Calculated properties

Task: estimate the r2SCAN+rVV10 result for the etch step (*CH2)(*O)2SiF + H(g) → (*CH2)(*O)SiF• + *OH (H• breaking the Si-O back bond, from the O side; CH2 in place of one of the site's O neighbours) on (101)-oriented α-cristobalite SiO2 with 4.9 single surface silanol groups per square nanometer (in-plane cell area of 1.63 nm²).
Answer: highest occupied level of the slab (before the step, relative to vacuum) -8.18 eV, lowest unoccupied level of the slab (before the step, relative to vacuum) -1.49 eV, highest occupied level of the slab (after the step, with any gaseous product gone, relative to vacuum) -5.24 eV and lowest unoccupied level of the slab (after the step, with any gaseous product gone, relative to vacuum) -2.65 eV

Task: estimate the r2SCAN+rVV10 result for the etch step (*N)SiF3 + H(g) → *NH + SiF3(g) (H• breaking the last Si-N back bond, from the N side; once the site has reacted with 2 HF) on β-Si3N4(0001) with a mixed termination of 6.0 NH and 6.0 F per nm² (in-plane cell area of 1.50 nm²) (remark: one edge is a state of the slab's back).
Answer: highest occupied level of the slab (before the step, relative to vacuum) -6.37 eV, lowest unoccupied level of the slab (before the step, relative to vacuum) -1.75 eV, highest occupied level of the slab (after the step, with any gaseous product gone, relative to vacuum) -6.07 eV and lowest unoccupied level of the slab (after the step, with any gaseous product gone, relative to vacuum) -1.46 eV